Relaxed structures from a DFT study of As on Ga's site at the P core of the 30° Shockley partial in GaP (F-43m)

They can include metastable forms and reference structures, such as a clean host or a free molecule. Learned potentials proposed many of the starting structures, and made any amorphous part.

The defect in the dipole's cell (AsGa287P288, charge +2), relaxed in r2SCAN:
576
Lattice="20.6184 -18.908 0.9328 19.5518 18.908 -0.8187 0 0 15.4207" pbc="T T T"
P 12.015 9.043 -0.342
Ga 27.62 9.82 -0.275
P 16.539 5.902 -0.175
Ga 25.443 6.668 -0.196
P 18.742 9.035 -0.155
P 25.411 9.028 -0.2
Ga 14.263 9.825 -0.223
P 14.286 12.188 -0.197
P 21.074 2.742 -0.068
Ga 23.294 3.529 -0.092
Ga 16.627 3.553 -0.112
P 23.225 5.887 -0.145
Ga 18.776 6.68 -0.143
Ga 20.972 9.815 -0.15
P 20.97 12.175 -0.115
Ga 16.529 12.97 -0.125
Ga 23.19 12.955 -0.143
P 23.211 15.318 -0.068
Ga 21.189 0.385 0.042
P 16.592 15.33 -0.041
Ga 18.832 16.132 -0.015
P 12.479 -0.446 0.112
Ga 14.675 0.436 0.07
Ga 25.83 -2.748 0.229
Ga 12.488 -2.868 0.296
P 28.169 -6.672 0.388
P 30.427 -3.451 0.388
Ga 10.311 -6.083 0.451
Ga 30.408 -5.836 0.48
P 10.335 -3.753 0.453
P 8.066 -6.74 0.571
Ga 5.86 -2.804 0.686
Ga 32.695 -2.703 0.827
P 5.94 -0.419 0.834
Ga 3.768 0.424 0.942
P 39.645 -0.408 1.063
Ga 37.438 0.396 1.119
P 32.87 -0.358 1.229
P 4.056 2.774 1.159
Ga 6.308 3.566 1.214
P 6.377 5.917 1.317
Ga 33.164 3.6 1.442
P 33.2 5.95 1.477
Ga 8.627 6.668 1.5
P 9.197 -0.584 1.57
P 11.006 2.695 1.624
P 30.953 2.884 1.609
Ga 28.759 6.722 1.61
P 28.742 9.072 1.632
Ga 10.894 9.862 1.559
Ga 13.285 3.533 1.747
P 13.154 5.884 1.661
P 26.56 5.899 1.723
Ga 15.409 6.676 1.74
P 15.384 9.035 1.718
Ga 24.305 9.811 1.737
P 24.408 2.745 1.839
P 17.734 2.75 1.841
Ga 19.964 3.535 1.85
Ga 26.618 3.536 1.776
P 19.89 5.891 1.793
Ga 22.117 6.672 1.784
P 22.083 9.032 1.774
Ga 17.624 9.819 1.77
P 17.636 12.18 1.805
P 24.298 12.174 1.767
Ga 19.867 12.967 1.823
P 28.888 -0.394 1.883
Ga 24.539 0.386 1.936
P 19.917 15.329 1.904
Ga 22.139 16.128 1.888
P 15.671 -0.407 2.026
P 22.324 -0.404 1.972
As 11.301 0.36 1.951
Ga 17.891 0.399 1.987
P 18.01 -16.143 2.122
Ga 20.229 -15.343 2.091
P 20.236 -3.545 2.106
Ga 15.8 -2.771 2.131
Ga 22.463 -2.76 2.108
P 20.293 -12.983 2.165
Ga 15.862 -12.186 2.222
Ga 22.52 -12.194 2.175
P 15.867 -9.827 2.245
P 22.547 -9.833 2.202
Ga 18.088 -9.048 2.203
Ga 24.78 -9.049 2.245
P 18.068 -6.687 2.186
P 24.777 -6.688 2.218
Ga 20.293 -5.904 2.171
P 13.591 -3.578 2.222
P 26.974 -3.538 2.198
Ga 29.207 -2.712 2.239
Ga 30.941 0.625 2.24
Ga 13.617 -5.951 2.263
Ga 27.014 -5.898 2.288
Ga 9.204 -2.926 2.32
P 29.28 -9.866 2.391
Ga 11.418 -9.088 2.371
P 11.404 -6.73 2.399
P 31.534 -6.669 2.443
Ga 6.961 -5.963 2.514
P 6.979 -3.594 2.566
Ga 33.787 -5.911 2.653
P 33.84 -3.551 2.736
Ga 7.14 0.444 2.683
Ga 36.104 -2.778 2.828
P 2.735 -0.409 2.866
Ga 0.531 0.405 2.919
P 36.34 -0.42 3.029
Ga 34.146 0.36 3.126
P 7.486 2.736 3.137
P 34.249 2.752 3.326
P 9.781 5.819 3.446
Ga 32.096 6.715 3.425
Ga 9.758 3.434 3.514
Ga 29.887 3.692 3.548
P 29.858 6.017 3.539
P 12.015 9.04 3.512
Ga 12.017 6.668 3.568
Ga 14.26 9.828 3.635
Ga 27.631 9.825 3.577
P 14.371 2.754 3.72
P 27.728 2.754 3.697
P 16.534 5.895 3.684
P 23.232 5.89 3.709
Ga 18.772 6.677 3.714
Ga 25.45 6.678 3.656
P 18.743 9.034 3.7
P 25.417 9.038 3.654
Ga 20.973 9.818 3.705
P 14.278 12.193 3.661
P 20.98 12.18 3.738
Ga 16.521 12.97 3.735
Ga 23.203 12.965 3.712
Ga 27.803 0.371 3.826
P 21.079 2.745 3.787
Ga 16.621 3.543 3.754
Ga 23.297 3.53 3.762
P 16.575 15.331 3.824
P 23.253 15.333 3.783
Ga 18.811 16.13 3.845
P 19.008 -0.403 3.91
P 25.605 -0.407 3.903
Ga 14.532 0.419 3.908
Ga 21.219 0.389 3.891
P 21.33 -16.137 4.013
Ga 23.561 -15.335 4.026
Ga 19.125 -2.761 4.025
P 12.248 -0.42 4.038
Ga 16.902 -15.35 4.066
P 16.96 -12.984 4.134
P 23.635 -12.977 4.106
Ga 19.179 -12.196 4.101
P 19.197 -9.833 4.128
Ga 21.424 -9.048 4.126
P 21.41 -6.688 4.108
Ga 16.959 -5.914 4.116
Ga 23.642 -5.907 4.132
P 16.908 -3.552 4.057
P 23.588 -3.549 4.059
Ga 12.438 -2.834 4.122
Ga 25.82 -2.757 4.092
Ga 25.871 -12.19 4.17
P 25.912 -9.828 4.186
Ga 14.759 -9.061 4.186
P 14.742 -6.701 4.177
P 28.172 -6.669 4.241
P 30.442 -3.447 4.238
P 12.546 -9.847 4.268
Ga 28.156 -9.044 4.292
Ga 10.258 -5.926 4.317
Ga 30.413 -5.833 4.333
P 10.218 -3.516 4.339
P 8.058 -6.722 4.428
Ga 5.925 -2.793 4.545
Ga 32.732 -2.734 4.669
P 6.172 -0.423 4.661
Ga 31.009 0.622 4.725
Ga 3.916 0.403 4.763
P 39.581 -0.409 4.934
Ga 37.378 0.398 5.003
P 4.081 2.763 5.004
P 33.061 -0.415 5.073
Ga 6.325 3.55 5.076
P 6.389 5.907 5.162
Ga 33.185 3.605 5.277
P 33.207 5.954 5.334
Ga 8.64 6.658 5.345
P 30.989 2.868 5.426
Ga 10.894 9.864 5.413
P 10.944 2.684 5.51
P 13.153 5.88 5.521
Ga 28.755 6.731 5.49
P 28.741 9.078 5.495
Ga 13.204 3.521 5.611
Ga 26.609 3.54 5.613
P 19.889 5.889 5.647
P 26.556 5.903 5.579
Ga 15.402 6.675 5.597
Ga 22.115 6.668 5.637
P 15.385 9.035 5.572
P 22.079 9.026 5.629
Ga 17.625 9.818 5.624
Ga 24.299 9.802 5.593
P 24.287 12.16 5.628
P 29.065 -0.344 5.728
P 17.737 2.749 5.697
P 24.401 2.745 5.696
Ga 19.965 3.533 5.705
P 17.639 12.178 5.656
Ga 19.87 12.967 5.673
P 19.923 15.329 5.749
Ga 22.145 16.134 5.728
P 15.662 -0.407 5.826
P 22.301 -0.407 5.844
Ga 17.881 0.396 5.806
Ga 24.507 0.386 5.817
Ga 20.218 -15.34 5.949
P 17.996 -16.141 5.981
P 20.288 -12.98 6.022
Ga 22.515 -12.186 6.033
P 18.066 -6.686 6.049
Ga 20.291 -5.905 6.03
P 13.579 -3.561 6.045
P 20.231 -3.545 5.968
P 26.996 -3.52 6.05
Ga 15.789 -2.768 5.968
Ga 22.457 -2.762 5.968
Ga 15.867 -12.183 6.077
P 15.869 -9.825 6.107
P 22.547 -9.826 6.057
Ga 18.088 -9.046 6.062
Ga 24.782 -9.041 6.102
P 24.784 -6.68 6.074
Ga 13.615 -5.936 6.1
Ga 27.024 -5.885 6.142
Ga 29.236 -2.68 6.087
Ga 11.109 0.395 6.073
P 29.283 -9.872 6.238
Ga 11.418 -9.089 6.195
P 11.406 -6.734 6.193
P 31.532 -6.667 6.299
Ga 6.945 -5.98 6.382
Ga 9.144 -2.892 6.389
Ga 33.782 -5.908 6.518
P 6.943 -3.628 6.459
P 33.827 -3.546 6.614
Ga 36.087 -2.766 6.695
P 2.759 -0.402 6.662
Ga 0.552 0.405 6.729
Ga 7.06 0.425 6.705
P 36.27 -0.403 6.926
Ga 34.058 0.419 7.048
P 7.452 2.747 7.015
P 9.126 -0.598 7.073
P 34.236 2.784 7.193
P 9.766 5.854 7.315
Ga 32.088 6.721 7.279
Ga 9.739 3.481 7.351
Ga 29.894 3.588 7.383
P 29.873 5.948 7.385
Ga 12.01 6.677 7.42
P 12.016 9.048 7.366
Ga 27.619 9.821 7.435
P 27.71 2.77 7.542
P 16.537 5.9 7.538
Ga 25.442 6.667 7.514
P 25.41 9.026 7.51
Ga 14.263 9.828 7.488
P 14.287 12.191 7.513
Ga 27.881 0.417 7.62
P 14.377 2.748 7.559
P 21.073 2.742 7.645
Ga 16.608 3.548 7.602
Ga 23.292 3.528 7.619
P 23.224 5.886 7.566
Ga 18.773 6.678 7.568
P 18.741 9.034 7.555
Ga 20.97 9.814 7.561
P 20.968 12.174 7.595
Ga 16.53 12.971 7.586
Ga 23.186 12.955 7.568
P 23.208 15.317 7.641
P 25.665 -0.395 7.731
P 16.592 15.331 7.669
Ga 18.831 16.133 7.695
P 12.469 -0.448 7.822
P 18.959 -0.4 7.769
Ga 14.624 0.407 7.758
Ga 21.181 0.385 7.753
P 21.336 -16.138 7.858
Ga 16.901 -15.345 7.929
Ga 23.568 -15.336 7.87
P 16.883 -3.543 7.913
P 23.596 -3.543 7.912
Ga 19.105 -2.757 7.88
Ga 25.83 -2.748 7.94
P 16.959 -12.98 7.993
P 23.64 -12.979 7.952
Ga 19.179 -12.193 7.959
Ga 25.879 -12.199 8.019
P 19.2 -9.831 7.985
P 25.914 -9.835 8.038
Ga 14.745 -9.052 8.04
Ga 21.426 -9.046 7.983
P 14.722 -6.687 8.032
P 21.415 -6.685 7.963
Ga 16.943 -5.906 7.972
Ga 23.647 -5.902 7.986
Ga 12.483 -2.817 7.987
P 12.526 -9.827 8.123
Ga 28.158 -9.05 8.142
P 28.17 -6.673 8.095
P 30.428 -3.451 8.098
Ga 10.309 -6.069 8.162
Ga 30.409 -5.835 8.19
P 10.341 -3.749 8.169
P 8.066 -6.742 8.282
Ga 5.854 -2.792 8.403
Ga 32.696 -2.703 8.537
P 5.897 -0.413 8.547
Ga 3.748 0.429 8.648
P 39.643 -0.407 8.775
Ga 37.437 0.395 8.831
P 32.872 -0.358 8.94
P 4.051 2.776 8.867
Ga 6.311 3.555 8.93
P 6.379 5.912 9.028
Ga 33.165 3.6 9.152
P 33.199 5.952 9.188
Ga 8.63 6.674 9.205
P 9.206 -0.603 9.333
P 10.986 2.702 9.323
P 30.954 2.884 9.32
Ga 28.759 6.723 9.321
P 28.742 9.072 9.342
Ga 10.894 9.865 9.268
Ga 13.214 3.544 9.441
P 13.164 5.899 9.368
P 26.559 5.898 9.433
Ga 15.407 6.685 9.449
P 15.388 9.043 9.428
Ga 24.301 9.806 9.447
P 24.407 2.744 9.55
Ga 26.618 3.535 9.487
P 19.887 5.889 9.503
Ga 22.113 6.669 9.494
P 22.08 9.028 9.484
Ga 17.626 9.823 9.481
P 17.638 12.183 9.515
P 24.292 12.166 9.476
Ga 19.867 12.969 9.533
P 28.889 -0.394 9.593
Ga 24.534 0.386 9.647
P 17.726 2.749 9.551
Ga 19.955 3.533 9.56
P 19.917 15.33 9.615
Ga 22.139 16.129 9.597
P 15.645 -0.399 9.736
P 22.317 -0.404 9.683
Ga 11.293 0.382 9.684
Ga 17.862 0.396 9.697
P 18.009 -16.143 9.832
Ga 20.227 -15.342 9.801
P 20.231 -3.543 9.817
Ga 15.779 -2.759 9.84
Ga 22.458 -2.76 9.819
P 20.293 -12.982 9.875
Ga 15.86 -12.182 9.933
Ga 22.52 -12.193 9.886
P 22.548 -9.833 9.912
Ga 18.086 -9.044 9.914
P 18.064 -6.683 9.898
P 24.777 -6.688 9.929
Ga 20.29 -5.902 9.882
P 13.572 -3.561 9.928
P 26.975 -3.539 9.908
Ga 29.208 -2.712 9.949
P 15.864 -9.822 9.957
Ga 24.782 -9.048 9.955
Ga 13.609 -5.927 9.972
Ga 27.015 -5.9 9.998
Ga 9.18 -2.895 10.017
Ga 30.943 0.625 9.95
P 29.279 -9.86 10.1
Ga 11.416 -9.084 10.081
P 11.403 -6.729 10.107
P 31.535 -6.666 10.153
Ga 6.952 -5.968 10.222
P 6.97 -3.612 10.273
Ga 7.206 0.396 10.346
Ga 33.788 -5.909 10.363
P 33.841 -3.549 10.446
Ga 36.105 -2.777 10.539
P 2.731 -0.409 10.579
Ga 0.53 0.404 10.633
P 36.342 -0.419 10.742
Ga 34.147 0.361 10.838
P 7.489 2.714 10.839
P 34.249 2.752 11.037
Ga 32.096 6.716 11.136
Ga 9.758 3.464 11.154
P 9.774 5.844 11.163
P 29.858 6.017 11.25
P 12.017 9.047 11.222
Ga 29.887 3.692 11.258
Ga 12.013 6.675 11.267
Ga 14.261 9.833 11.343
Ga 27.631 9.825 11.287
P 14.353 2.749 11.409
P 27.728 2.754 11.407
P 16.532 5.894 11.391
P 23.23 5.889 11.419
Ga 18.769 6.676 11.423
Ga 25.449 6.677 11.366
P 18.743 9.034 11.41
P 25.416 9.036 11.364
Ga 20.972 9.817 11.416
P 14.28 12.197 11.371
P 20.98 12.18 11.448
Ga 16.523 12.972 11.445
Ga 23.203 12.965 11.42
Ga 27.803 0.371 11.536
P 21.076 2.744 11.495
Ga 16.598 3.539 11.457
Ga 23.294 3.529 11.471
P 16.577 15.332 11.535
P 23.255 15.333 11.492
P 18.993 -0.401 11.621
P 25.605 -0.408 11.612
Ga 14.484 0.405 11.632
Ga 21.208 0.388 11.602
Ga 18.814 16.131 11.556
P 21.327 -16.137 11.722
Ga 23.558 -15.335 11.732
Ga 19.116 -2.758 11.735
P 12.241 -0.422 11.732
Ga 16.902 -15.349 11.777
P 16.96 -12.983 11.844
P 23.636 -12.977 11.816
Ga 19.18 -12.195 11.811
P 19.197 -9.832 11.838
Ga 21.424 -9.048 11.836
P 21.41 -6.688 11.817
Ga 16.953 -5.907 11.827
Ga 23.642 -5.907 11.841
P 16.898 -3.545 11.765
P 23.587 -3.549 11.768
Ga 12.436 -2.78 11.839
Ga 25.819 -2.758 11.801
Ga 25.873 -12.191 11.876
P 25.913 -9.828 11.896
Ga 14.755 -9.051 11.897
P 14.734 -6.689 11.888
P 30.442 -3.447 11.949
P 12.545 -9.845 11.978
Ga 28.156 -9.044 12.001
P 28.173 -6.668 11.953
Ga 10.257 -5.918 12.022
Ga 30.414 -5.833 12.044
P 10.223 -3.518 12.029
P 8.059 -6.724 12.135
Ga 5.928 -2.795 12.245
P 6.188 -0.425 12.347
Ga 32.732 -2.735 12.38
Ga 31.009 0.622 12.435
Ga 3.935 0.399 12.465
P 39.586 -0.408 12.65
Ga 37.381 0.398 12.717
P 4.079 2.761 12.71
Ga 6.322 3.545 12.749
P 33.061 -0.415 12.784
P 6.387 5.904 12.871
Ga 33.186 3.605 12.987
P 33.207 5.955 13.043
Ga 8.632 6.666 13.048
P 30.989 2.868 13.136
Ga 10.895 9.864 13.123
P 10.945 2.692 13.188
P 13.154 5.885 13.225
Ga 28.755 6.731 13.201
P 28.741 9.079 13.205
Ga 13.204 3.528 13.295
Ga 26.609 3.54 13.322
P 26.556 5.903 13.289
Ga 15.403 6.677 13.302
Ga 22.115 6.669 13.346
P 15.385 9.036 13.281
P 22.08 9.027 13.339
Ga 17.626 9.819 13.334
Ga 24.301 9.803 13.302
P 24.289 12.163 13.337
P 29.065 -0.344 13.438
P 17.733 2.749 13.399
P 24.4 2.745 13.405
Ga 19.962 3.533 13.412
P 19.889 5.889 13.357
P 17.641 12.179 13.367
Ga 19.871 12.968 13.383
Ga 22.15 16.133 13.436
P 15.654 -0.405 13.543
Ga 17.877 0.397 13.526
Ga 24.507 0.385 13.526
P 19.926 15.33 13.46
P 22.301 -0.407 13.551
P 17.997 -16.141 13.692
Ga 20.219 -15.341 13.66
P 20.288 -12.98 13.732
Ga 22.515 -12.187 13.742
Ga 20.29 -5.905 13.739
P 20.231 -3.546 13.675
Ga 15.789 -2.765 13.685
Ga 22.457 -2.762 13.677
Ga 11.155 0.398 13.694
Ga 15.867 -12.183 13.786
P 15.868 -9.824 13.814
P 22.547 -9.827 13.768
Ga 18.088 -9.046 13.771
Ga 24.783 -9.041 13.811
P 18.066 -6.685 13.756
P 24.784 -6.68 13.784
Ga 13.612 -5.93 13.818
P 13.574 -3.551 13.754
P 26.996 -3.52 13.76
Ga 29.236 -2.68 13.797
Ga 11.418 -9.088 13.905
P 11.405 -6.732 13.9
Ga 27.024 -5.885 13.852
P 29.282 -9.866 13.956
P 31.532 -6.667 14.011
Ga 6.949 -5.98 14.087
Ga 9.159 -2.909 14.069
Ga 33.783 -5.908 14.229
P 6.95 -3.624 14.164
P 33.827 -3.546 14.325
Ga 36.088 -2.766 14.405
P 2.78 -0.403 14.373
Ga 0.566 0.404 14.444
Ga 7.075 0.419 14.389
P 36.27 -0.403 14.638
P 9.171 -0.589 14.739
P 7.431 2.743 14.713
Ga 34.057 0.419 14.759
P 34.236 2.784 14.904
Ga 9.693 3.48 14.973
P 9.768 5.848 15.035
Ga 32.088 6.72 14.989
Ga 29.894 3.587 15.093
P 29.873 5.948 15.096
Ga 12.016 6.671 15.123
Ga 27.881 0.418 15.33
P 14.386 2.757 15.257
P 27.71 2.771 15.252
P 25.666 -0.395 15.439
P 18.97 -0.401 15.478
P 21.339 -16.139 15.569
Ga 16.901 -15.346 15.639
Ga 23.571 -15.339 15.576
P 16.891 -3.547 15.62
P 23.597 -3.543 15.621
Ga 19.112 -2.759 15.591
P 16.96 -12.982 15.702
P 23.639 -12.981 15.663
Ga 19.18 -12.194 15.668
Ga 25.876 -12.199 15.723
P 19.2 -9.832 15.694
P 25.913 -9.835 15.749
Ga 14.748 -9.058 15.749
Ga 21.427 -9.046 15.693
P 14.726 -6.694 15.74
P 21.416 -6.686 15.672
Ga 16.947 -5.912 15.682
Ga 23.647 -5.902 15.696
P 12.526 -9.828 15.833
Ga 28.155 -9.048 15.856
